Computed values

Within r²SCAN shifted to the HSE06 gap, monoclinic SrSn(AsO4)2 (space group C2/m) is found to have a long-wavelength refractive index of 1.73, an ε_∞ of 3.00, an optical constant n at 589 nm of 1.76, a long-wavelength birefringence of 0.060, a Δn(589 nm) of 0.062 and a V_d of 48.